Simulation summary

According to DFT (r2SCAN), tetragonal Ti2Bi (space group I4/mmm) (under 8 GPa) has a volume strain ε_V of -7.645 %.
At the DFT (r2SCAN) level, trigonal TaNb6WC4 (space group P3m1) (under 2 GPa) shows a volume strain ε_V of -0.794 %.
At the DFT (r2SCAN) level, Ga3BP4 (space group I-42m) (at 6 GPa) shows a volume strain ε_V of -5.116 %.
At the DFT (r2SCAN) level, orthorhombic BaCaRu2O6 (space group Pmn2_1) (under 7.5 GPa) shows a volume strain ε_V of -3.631 %.
According to HSE06+D3, rhombohedral CIN (space group R3m) (under 1 GPa) has a volume strain ε_V of -12.61 %.
According to DFT (r2SCAN), trigonal NbSi2C3 (space group P3m1) (under 3 GPa) has a volume strain ε_V of -1.393 %.
According to DFT (r2SCAN), tetragonal NaLi2CrO4 (space group I-42m) (under 5 GPa) has a volume strain ε_V of -8.822 %.
According to hybrid DFT (HSE06), CdHg2Zn2S5 (space group R3m) (at 4 GPa) has a volume strain ε_V of -5.472 %.
According to r²SCAN+D3(BJ), rhombohedral As10Te3 (space group R-3m) (under 6 GPa) has a volume strain ε_V of -10.38 %.
According to hybrid DFT (HSE06), rhombohedral MgZn6S6Se (space group R3m) (under 1.5 GPa) has a volume strain ε_V of -1.985 %.
According to DFT-PBEsol, rhombohedral CsCrTe2 (space group R3m) (under 1.5 GPa) has a volume strain ε_V of -3.713 %.
According to DFT (r2SCAN), tetragonal Ti6MnCo (space group I4/mmm) (under 3 GPa) has a volume strain ε_V of -2.049 %.
According to DFT (r2SCAN), rhombohedral ordered In0.8Ga0.2Sb (space group R-3m) (under 1 GPa) has a volume strain ε_V of -1.726 %.
According to DFT-PBEsol, wurtzite LiBr (under 3 GPa) has a volume strain ε_V of -10.66 %.
According to hybrid DFT (HSE06), corundum-type Mg4Ta2O9 (under 12 GPa) has a volume strain ε_V of -6.146 %.
According to DFT (r2SCAN), Pd3Te8 (space group R-3) (at 2 GPa) has a volume strain ε_V of -2.785 %.